DFT results

Q: What does transition-state theory on r²SCAN+rVV10 (no better than guessing on published processes) give for the initial uptake of tricarbonyl(trimethylenemethane)ruthenium with no inhibitor on pair of bare Rh(111) and, as its reference, amorphous SiO₂ with 4.1 OH/nm² (precursor partial pressure 10 Pa) (remark: this method missed its lab check on sticking probabilities; first steps on ideal surfaces, not a film's selectivity; one patch of a glass that a learned potential made; the reference surface relaxed to a lower form; the slab has a lower form; this approach missed its lab check on selectivity; uptake on Rh(111) may be too high)?
A: The base-10 logarithm of the uptake rate on Rh(111) relative to SiO₂ at 150 °C is 7.6.